First-principles data

formula, space group, system, method, remark, result
monoclinic HfO2, -, "oxygen vacancy, charge +1, spin 1/2, on the O site with 3 Hf at a mean 2.08 Å, about C1 symmetry, nucleus: O with 3 Hf at 2.05 to 2.11 Å, 3.65 Å from the atom with the most spin", PBEsol on HSE06 geometries, -, isotropic ¹⁷O hyperfine coupling a -9.13 MHz; axial ¹⁷O hyperfine coupling b (A∥ = a + 2b) -2.66 MHz; quadrupole coupling eQVzz/h of ¹⁷O 0.72 MHz; net spin on the atom (in its Voronoi cell) 0.042 electrons
α-cristobalite SiO2(101) with 4.9 single silanols per nm², -, "C atom (in C5H13OSi; bonded to 3 H and C; one of 2 alike) of the adsorbed product of the step O-SiMe2(NMe2)* + iPrOH → O-SiMe2(OiPr)* + HNMe2 (earlier: SiMe2(NMe2)2 binds at O-H and loses NMe2 as HNMe2), coverage 0.61 per nm²", r2SCAN+rVV10, the product may have lower forms, bond length C-H 1.09 Å; bond length C-C 1.51 Å; height above the adsorbate-free surface's top heavy atom 1.5 Å
amorphous SiBCN containing 8 atomic percent hydrogen (modeled as Si28B24N54C8H10), -, "reaction Si-C + HF → Si-F + H-C of one molecule with one Si-C bond, mean of representative bonds, n = 3", r2SCAN+rVV10, this method missed its lab check on reaction energies; the glass is a bond-switching model; this glass's gap and easiest reactions may be those of defects; many such bonds gave no path, "reaction energy (from the free gas and the empty glass, negative if favourable) -0.19 eV"
"amorphous mixed oxide of indium, gallium and zinc in the atomic proportions 4:2:3", -, "O atom (bonded to 3 In at 2.08 to 2.10 Å), quenched structure 2, no defects", r2SCAN with semicore states, such values missed their lab check; a learned potential made the glass, quadrupole coupling C_Q of ¹⁷O 5.67 MHz
CNH2(ads) → NH2(ads) + C(ads) on Ir(111), -, -, RPBE//rev-vdW-DF2, -, activation barrier from the adsorbed reactant 1.91 eV
amorphous InGaZnO4 of low density (4.75 g/cm³), -, "O atom (neighbours Ga at 1.84 Å (which has 4 O), Zn at 1.88 Å (3 O), In at 2.12 Å (5 O); 2.65 Å from the defect) at interstitial H (charge 0; as H on metal; nearest metals Zn at 1.6 Å, Ga at 3.5 Å, Ga at 4.1 Å, Ga at 4.2 Å and In at 4.4 Å)", DFT-r2SCAN, a learned potential made the glass; this form is never the stable one in HSE06, net s spin on the atom (in its PAW sphere) 0.005 electrons; net p spin on the atom (in its PAW sphere) 0.151 electrons
ZrCo2Si2, I4/mmm, -, RPBE + Boltzmann transport, the same calculation in r2SCAN missed its lab check, "electron mean free path at 295 K, as ρλ over the phonon-limited resistivity (along a) 8.58 nm; electron mean free path at 295 K, as ρλ over the phonon-limited resistivity (along c) 10.5 nm; current-weighted electron mean free path at 295 K (along a) 9.88 nm; current-weighted electron mean free path at 295 K (along c) 10.9 nm"
an extra Co atom in amorphous HfSiO4, -, "charge +3, Fermi level at mid-gap, mean over cells' lowest sites", HSE06 on r2SCAN geometries, not checked against measurements; a learned potential made the glass, solution energy (against a free Co atom) -1.32 eV